Calculated properties

GeSi3 in P-4m2 by r2SCAN meta-GGA → formation energy per atom 0.01 eV atom⁻¹
Ti2PtSiGe in I4/m by PET-OMat-S (machine-learned potential) → formation energy per atom -0.76 eV atom⁻¹
KYO2 in P6_3/mmc by RPA@r2SCAN → formation energy per atom -3.06 eV atom⁻¹
Cd4STe3 in R3m by rMS-RPBEl → formation energy per atom -0.45 eV atom⁻¹
Ta4CoP in P4/mcc by GGA-PBEsol → formation energy per atom -0.53 eV atom⁻¹
NbCu7 in Fm-3m by DFT-LDA (remark: doubtful: it includes the strain energy of another functional's geometry) → formation energy per atom 0.27 eV atom⁻¹
BaAg2Pd in Cmcm by PET-OMat-S (machine-learned potential) → formation energy per atom -0.30 eV atom⁻¹
MgCrMn2B4 in Pmmm by rVV10 → formation energy per atom -0.31 eV atom⁻¹
Pt4AuNi5 in P4/mmm by GGA-PBEsol → formation energy per atom -0.06 eV atom⁻¹
GaFeTa2O8 in Cm by GGA-PBEsol → formation energy per atom -2.35 eV atom⁻¹
TaW6Mo in P4/mmm by BLYP (remark: doubtful: it includes the strain energy of another functional's geometry) → formation energy per atom -0.02 eV atom⁻¹
Ta2Ge3 in C2/m by r2SCAN meta-GGA → formation energy per atom -0.07 eV atom⁻¹
MgBeZn2S4 in I-42m by PET-OMat-S (machine-learned potential) → formation energy per atom -1.01 eV atom⁻¹
RbKCdTe in F-43m by RPA@r2SCAN (remark: doubtful: it includes the strain energy of another functional's geometry) → formation energy per atom -0.75 eV atom⁻¹
HfSiO4 in P-4m2 by GGA-PBEsol → formation energy per atom -2.77 eV atom⁻¹; vs measured: HfSiO4 (hafnon (zircon structure), I41/amd): formation enthalpy -2050.6 kJ/mol (298 K, drop solution calorimetry)
InGa5P2As4 in P3m1 by DFT-LDA (remark: doubtful: it includes the strain energy of another functional's geometry) → formation energy per atom -0.28 eV atom⁻¹
CoGa2SSe3 in P1 by r2SCAN meta-GGA (remark: not the ground state) → formation energy per atom -0.65 eV atom⁻¹
Ti2CSb in P6_3/mmc by OFR2 → formation energy per atom -0.80 eV atom⁻¹
TiAg5 in Cmmm by SevenNet-l3i5 (machine-learned potential) → formation energy per atom 0.08 eV atom⁻¹
Nb3Ru5Cu4 in Pmmm by r2SCAN meta-GGA → formation energy per atom -0.11 eV atom⁻¹
Rb3O4F in I4/mmm by GGA-PBEsol → formation energy per atom -1.29 eV atom⁻¹
Cs4InCuAs2 in C2/m by GGA-PBEsol → formation energy per atom -0.22 eV atom⁻¹
PtPdRu6Si4 in Pm by r2SCAN meta-GGA → formation energy per atom -0.44 eV atom⁻¹
Co2Ni2CuAl5 in P2/m by r2SCAN+rVV10 (remark: doubtful: it includes the strain energy of another functional's geometry) → formation energy per atom -0.54 eV atom⁻¹